Calculated properties

With r2SCAN, we obtain for the magnesium yttrium carbide MgY₃C (Pm3̄m) (+2% strain applied along the [110] axis) (remark: without LO-TO splitting) a highest phonon wavenumber at q = 0 (without LO–TO splitting) of 298 cm⁻¹. Calculations on ordered KMgP₀.₅Sb₀.₅ (P4mm) with PET-OMat-S (machine-learned potential) (remark: without LO-TO splitting) yield a highest phonon wavenumber at q = 0 (without LO–TO splitting) of 298 cm⁻¹. With rev-vdW-DF2, we obtain for WSnS₂Se₂ (R3m) a density of electronic states g(E) within roughly 0.2 eV on either side of the Fermi level of 0.221 states/eV per atom. Calculations on Sr2PtZn (R3m) with PBEsol yield a cell volume per atom of 31.9 Å3/atom. With HSE06+D3(BJ), we obtain for the strontium thallium oxide SrTl₂O₂ (R3̄m) (lattice fixed to that of CaTl₂O₂) a calculated E_gap of 2.25 eV. Calculations on ordered Hg₀.₂₅Mg₀.₇₅Te (Amm2) (-1% strain applied along the [001] axis) with r2SCAN yield a cell volume per atom of 34.1 Å3/atom. With SCAN, we obtain for In3GaP3As (Pmm2) a calculated smallest valence-to-conduction band gap at the same k-point of 0.704 eV. With HSE06, we obtain for the Ca-Zr-Ir compound CaZrIr₂ (P4/mmm) (-3% biaxial strain parallel to (001)) a lowest optical phonon frequency at Γ (imaginary shown as negative) of 91.56 cm⁻¹.